Calculated properties

According to AM05, Ag4TeS7 [P1] (+2.4% biaxial strain in the (001) plane) has a calculated band gap of 1.33 eV.
According to PBEsol, BeZn₂Ge₃As₆ [C2, monoclinic] has a density of states within about 0.4 eV of the Fermi level of 0.076 states/eV per atom, a shear modulus (Hill average) of 42.72 GPa, a Young's modulus (Hill average) of 106.7 GPa, a Poisson's ratio (Hill average) of 0.249, a longitudinal speed of sound in a polycrystal of 4.944 km/s and a transverse speed of sound in a polycrystal of 2.860 km/s.
According to PBEsol, IrNi [P4/mmm, tetragonal] has an elastic constant C13 of 248.1 GPa, an elastic constant C33 of 378.4 GPa, an elastic constant C44 of 202.9 GPa, a Poisson's ratio (Hill average) of 0.296, a longitudinal speed of sound in a polycrystal of 5.457 km/s and a transverse speed of sound in a polycrystal of 2.937 km/s.
According to HSE06, CsCuC₂ [P4₂/mmc, tetragonal] (uniaxial [110] strain of -0.75%) has a calculated band gap of 2.86 eV.
At the HSE06 level, HfTi3Ga2N2 [P3m1] shows a calculated band gap of 0.00 eV.
At the LDA level, HgGa₂Se₂ [R3̄m, rhombohedral] (remark: doubtful: it relaxed to a cell whose proportions differ from the given one's by over 8%) shows a calculated band gap of 0.84 eV.
At the r2SCAN level, CaPtPb2O6 [Cmmm] (+3% uniaxial strain along [100]) shows a volume of 14.3 Å³ per atom.
According to SevenNet-0 (machine-learned potential), SrAg₂Ga [R3̄m, rhombohedral] (uniaxial [11̄00] strain of -1.6%) has a volume of 24.9 Å³ per atom.
At the r²SCAN+rVV10 level, KTlGeCl6 [F-43m] (on the lattice of CsKGeCl6) shows a calculated smallest direct gap of 2.379 eV.
According to HSE06, CoCu2In2 [P3m1] (at 16 GPa) (remark: doubtful) has a spin polarisation near the Fermi level of -6.23 %.
At the vdW-DF2 level, Sr₂Pd₂FeRuGe₄ [C222, orthorhombic] shows a density of states within about 0.4 eV of the Fermi level of 0.679 states/eV per atom and a spin polarisation near the Fermi level of -17.76 %.
According to rSCAN, PtCd₂ [Cmcm, orthorhombic] (at the lattice parameters of PtAg₂) has a calculated band gap of 0.00 eV.
At the PET-OMat-S (machine-learned potential) level, PdNiB₂ [Pmn2₁, orthorhombic] shows a shear modulus (Hill average) of 60.36 GPa, a Young's modulus (Hill average) of 165.7 GPa, a Poisson's ratio (Hill average) of 0.372, a longitudinal speed of sound in a polycrystal of 5.982 km/s, a transverse speed of sound in a polycrystal of 2.696 km/s and an elastic Debye temperature of 429.9 K.
According to N12-SX, MgAgPtZn [F4̄3m, cubic] has a density of states within about 0.2 eV of the Fermi level of 0.264 states/eV per atom and a mean Fermi velocity of 12.49 10⁵ m/s.
At the PBEsol level, Pt₃Ag₅ [R3̄m, rhombohedral] shows a volume of 15.8 Å³ per atom.
At the SevenNet-l3i5 (machine-learned potential) level, AlB₂P₂As [I4̄m2, tetragonal] (under biaxial strain of -1% in the (001) plane) shows an energy relative to the unstrained cell of 1.872 meV/atom and a mean in-plane stress, positive in tension of -2.039 GPa.
At the SevenNet-0 (machine-learned potential) level, AcAg₂BSe₂S₂ [C2, monoclinic] shows a shear modulus (Hill average) of 18.60 GPa, a Young's modulus (Hill average) of 50.02 GPa, a highest zone-centre vibration of the computed cell of 570.4 cm⁻¹, an energy of mixing from AcAg2BS4 and AcAg2BSe4 in the I222 structure of 2.481 meV/atom, a Poisson's ratio (Hill average) of 0.345 and a longitudinal speed of sound in a polycrystal of 3.496 km/s.
According to PBEsol, digallium pentatelluride [I4/m, tetragonal] has a bulk modulus of 23 GPa.
According to LDA, Ga₄SnAs₂Se [I4̄2m, tetragonal] has a formation energy of -0.26 eV per atom.
At the r2SCAN level, V₂Ru₂CoPt₃ [Fmmm, orthorhombic] shows a formation energy of -0.32 eV per atom.
At the PET-OMat-S (machine-learned potential) level, Al₃Ga₂NPAs₃ [Cm, monoclinic] shows a formation energy of -0.40 eV per atom.
At the DD-r²SCANH level, K₂AcScSe₄ [P2/m, monoclinic] shows a calculated band gap of 3.26 eV.
At the r2SCAN level, AgCuCdSiS₄ [I4̄, tetragonal] shows a lattice constant a of 5.554 Å, a lattice constant c of 10.66 Å, a density of 4.444 g/cm³ and a mean distance to the nearest neighbour of 2.265 Å.
At the HSE06 level, WTiSi₂C₄ [P3m1, trigonal] shows a lowest optical phonon at the zone centre (negative if imaginary) of 59.17 cm⁻¹.